Crystal & Symmetry & System & Method & Remark & Result \\
\hline
Al5Cd & Pmma & on the lattice of Al5Zn & r2SCAN+SOC & - & D(E) averaged from about 0.4 eV below to about 0.4 eV above EF 0.335 states/eV per atom \\
SiGeO4 & P21 & - & HSE06+BSE & - & Eb^exc of the direct-exciton ground state 1.290 eV; index of refraction n at a wavelength of 589 nm accounting for electron-hole attraction 1.622 \\
AlInHg₂Cl₄ & Cm, monoclinic & - & PET-OMat-S (machine-learned potential) & doubtful: it relaxed to a cell whose proportions differ from the given one's by over 8% & formation enthalpy -1.15 eV atom⁻¹ \\
Al₃Ti₅ & I4/mcm, tetragonal & - & EAM (force field) & - & atomic volume 18.1 Å³/atom \\